Computed values

formula; symmetry; system; functional; remark; result
SiGeO4; I-4; -; WC; -; calculated lowest direct band-gap energy E_dir 4.933 eV
triclinic BaAg2SnSe3Te; P1; -; r2SCAN meta-GGA; -; distance from Te to its farthest first-shell neighbor 3.147 Å
GeSi8C3; P3m1; -; MS2; -; calculated band gap 0.00 eV
rhombohedral ScIn2Al2As5; R3m; -; PET-OMAD-S (machine-learned potential); -; B0 60 GPa
monoclinic C2H3AgClN; P21/m; -; r2SCAN+D3(BJ); -; mean first-shell distance ⟨R⟩ for the Ag site 2.023 Å
triclinic ScBiS3; P-1; P-1 configuration, 58% heteroatomic pairs; WC; doubtful: it includes the strain energy of another functional's geometry; ΔEf -1.20 eV atom⁻¹
monoclinic K3NaAg2SbBi; Pm; Pm configuration, 52% heteroatomic pairs; HSE06 hybrid DFT; doubtful: a label or description may not fit the structure that was computed; configurational energy relative to the ordered Pm structure containing 48% unlike pairs 1.746 meV/atom
tetragonal ZnPb4Se4Te; I4mm; -; GGA-PBEsol; -; average electron effective mass 0.21 m0
rhombohedral AuAlSe2; R-3m; -; PET-OMAD-S (machine-learned potential); without LO-TO splitting; top zone-centre optical mode 370 1/cm
trigonal NbTi2SSe5; P3m1; (0001) plane strained biaxially by +2%; r2SCAN+rVV10; -; relative change in the (0001) interplanar spacing -1.088 %
tetragonal LaYAl2O6; P4/mmm; -; HSE06 hybrid DFT; -; calculated band gap 4.61 eV
tetragonal NbWMn2; P4/mmm; P4/mmm configuration, 67% heteroatomic pairs; DFT-LDA; doubtful: it includes the strain energy of another functional's geometry; ΔEf -0.01 eV atom⁻¹
cubic MgMnRh2; Fm-3m; same cell size and shape as MgTaRh2; GGA-PBEsol; -; θD from the mean sound velocity 341.7 K
orthorhombic Co3Ni7; Amm2; -1% uniaxial deformation along [100]; GGA-PBEsol; -; "lattice parameter a 3.438 Å; lattice constant b 3.487 Å; cell length c 17.26 Å; mass density 9.432 g/cm3; average nearest-neighbor distance 2.428 Å; minimum distance from Ni to its nearest neighbors 2.419 Å"
tetragonal Ga4P3Sb; I-42m; -; GGA-PBEsol; -; ΔEf -0.30 eV atom⁻¹
monoclinic Si2HCl5; P21/c; -; rVV10; without LO-TO splitting; top zone-centre optical mode 2207 1/cm